First-principles data

Task: estimate the r2SCAN result for Ba$_2$IrAuC (P4/mmm).
Answer: intraband plasma frequency 4.09 eV, root-mean-square Fermi velocity 5.82 ×10⁵ m/s, interconnect figure of merit ρλ 18.7 ×10⁻¹⁶ Ω m², lowest Drude plasma frequency 2.70 eV, maximum plasma energy ħω_p 5.97 eV and ρλ product along the best axis 9.46 ×10⁻¹⁶ Ω m²